Calculated properties

According to r²SCAN, ZrTa3N6 (space group P21/m) has a total DOS at the Fermi energy calculated with SOC of 0.17 per eV per atom and an E_coh (SOC) of 7.06 eV atom⁻¹. According to r²SCAN, LaMgPtAl (space group Cmc21) has a nearest-neighbour bond length d(Pt–Al) of 2.65 Å, a nearest-neighbour bond length d(Mg–Pt) of 2.67 Å and a nearest-neighbour bond length d(La–Pt) of 2.90 Å. According to r²SCAN, La2Cu2Al (space group C2/c) has an optical reflectivity R at 450 nm of 54 %, an optical reflectivity R at 550 nm of 62 %, an optical reflectivity R at 633 nm of 64 % and an optical reflectivity R at 650 nm of 64 %. According to r²SCAN, ScMgIn (space group P63/mmc) has an EFG Vzz (Sc) of -3.62 ×10²¹ V/m², an EFG asymmetry parameter η at the Sc site of 0.00, a Sc quadrupolar coupling magnitude of 19.2 MHz, a position of the highest-frequency peak in the scandium NQR spectrum of 4.12 MHz, an EFG Vzz (Mg) of 1.36 ×10²¹ V/m² and an EFG asymmetry parameter η at the Mg site of 0.00. At the r²SCAN+U level, spinel CdMn2O4 shows a CBM effective mass of 1.10 m_e. According to r²SCAN, Hf2ZrPtAu2Al3 (space group Amm2) has an average QTAIM atomic volume of Hf of 14.2 Å^3, an average QTAIM atomic volume of Zr of 14.3 Å^3, an average QTAIM atomic volume of Pt of 33.5 Å^3, an average QTAIM atomic volume of Au of 30.5 Å^3 and an average QTAIM atomic volume of Al of 8.2 Å^3. According to r²SCAN, Mg2Pd6Pt (space group P42/mnm) has a total DOS at the Fermi energy calculated with SOC of 0.94 per eV per atom. At the r²SCAN+U+rVV10 level, Fe(BF4)2 (space group C2/m) shows a shear modulus G of 11.2 GPa, a Young modulus of 28.6 GPa, a Poisson's coefficient ν of 0.28, a ρ of 3.06 g/cc, a bulk modulus (K) of 14.9 GPa and a universal elastic anisotropy index of 5.3. At the r²SCAN level, La7In3 (space group Immm) shows a worst-axis resistivity scaling figure of merit ρ0 × λ of 41.6 ×10⁻¹⁶ Ω m². According to r²SCAN+rVV10, PS2F (space group Pnna) has an energy separation ΔE to the next valence band of 0.06 eV. According to r²SCAN, Ba4Pb2Zn4B14O31 (space group P1) has a Zn 3d electron count per atom (filled states) of 9.9, a DOS-weighted average of E − E_VBM over occupied Zn 3d states of -4.13 eV, a B 2p electron count per atom (filled states) of 1.1, a DOS-weighted average of E − E_VBM over occupied B 2p states of -5.23 eV, an O 2p electron count per atom (filled states) of 5.0 and a DOS-weighted average of E − E_VBM over occupied O 2p states of -3.17 eV. At the r²SCAN level, ScRhGa5 (space group P4/mmm) shows a Ga 4p electron count per atom (filled states) of 2.0 and a band center ε_4p − EF of occupied Ga states of -3.93 eV. According to r²SCAN+U, Fe2O3 (space group Pna21) has a ratio of bulk to shear moduli (K/G) of 2.83, a longitudinal acoustic velocity of 7.41 km/s, a speed of sound (transverse waves) of 3.64 km/s, a mean sound velocity vm of 4.08 km/s, a ΘD of 552 K and a minimum lattice thermal conductivity of 1.7 W m⁻¹ K⁻¹. Measurements on Fe2O3 (R-3c) find a Debye temperature of 660 K (calorimetric, near 0 K, from T^3 law). Measurements on Fe2O3 (hematite, R-3c) find a transverse speed of sound of 4.233 km/s. Measurements on Fe2O3 (α-corundum structure, R-3c) find a longitudinal speed of sound of 7.9 km/s (polycrystal). At the r²SCAN level, CsGeON (space group Pca21) shows a formation enthalpy of -1.1 eV atom⁻¹. At the r²SCAN level, Ho2OsGe2 (space group C2/m) shows an average QTAIM atomic volume of Ho of 16.9 Å^3, an average QTAIM atomic volume of Os of 23.8 Å^3 and an average QTAIM atomic volume of Ge of 21.8 Å^3. At the r²SCAN+U level, FeInTeO6 (space group P42nm) shows an absolute value of the spin moment μS at the Fe site (SOC included) of 4.05 μ_B.